Calculations on Ni2Al (Pnma) with r²SCAN yield an interband contribution to ε2 at 0.5 eV of 51, an interband contribution to ε2 at 0.75 eV of 52, an interband contribution to ε2 at 1 eV of 52, an interband contribution to ε2 at 1.25 eV of 37, an interband contribution to ε2 at 1.5 eV of 25 and an interband contribution to ε2 at 2 eV of 16.

Calculations on La4SiSeS2 (P2/m) with r²SCAN+rVV10 yield an interband contribution to ε2 at 0.5 eV of 12, an interband contribution to ε2 at 0.75 eV of 5.5, an interband contribution to ε2 at 1 eV of 3.5, an interband contribution to ε2 at 1.25 eV of 3.8, an interband contribution to ε2 at 1.5 eV of 5.9 and an interband contribution to ε2 at 2 eV of 6.1.

With r²SCAN, we obtain for Ga1 Ir1 Ni1 Sc1 (I-4m2, #119) an interband contribution to ε2 at 3 eV of 14 and an interband contribution to ε2 at 5 eV of 12.

Calculations on As4 Ca3 Pd2 (C2/m, #12) with r²SCAN yield an interband contribution to ε2 at 0.5 eV of 13, an interband contribution to ε2 at 0.75 eV of 20, an interband contribution to ε2 at 1 eV of 22, an interband contribution to ε2 at 1.25 eV of 13, an interband contribution to ε2 at 1.5 eV of 11 and an interband contribution to ε2 at 2 eV of 14.

With r²SCAN, we obtain for Pd1 Pt2 Sr2 (Immm, #71) an interband contribution to ε2 at 0.5 eV of 50, an interband contribution to ε2 at 0.75 eV of 28, an interband contribution to ε2 at 1 eV of 25, an interband contribution to ε2 at 1.25 eV of 16, an interband contribution to ε2 at 1.5 eV of 13 and an interband contribution to ε2 at 2 eV of 9.1.

Calculations on Mg1 Rh1 Sr1 (Pnma, #62) with r²SCAN yield an interband contribution to ε2 at 3 eV of 9.3 and an interband contribution to ε2 at 5 eV of 3.0.

With r²SCAN, we obtain for As1 Au1 Sc4 Te2 (P2/m, #10) an interband contribution to ε2 at 0.5 eV of 40, an interband contribution to ε2 at 0.75 eV of 25, an interband contribution to ε2 at 1 eV of 15, an interband contribution to ε2 at 1.25 eV of 10, an interband contribution to ε2 at 1.5 eV of 7.6 and an interband contribution to ε2 at 2 eV of 8.1.

With r²SCAN, we obtain for Ga2 Sn3 Sr2 (C2/m, #12) an interband contribution to ε2 at 0.5 eV of 57, an interband contribution to ε2 at 0.75 eV of 37, an interband contribution to ε2 at 1 eV of 31, an interband contribution to ε2 at 1.25 eV of 32, an interband contribution to ε2 at 1.5 eV of 29 and an interband contribution to ε2 at 2 eV of 20.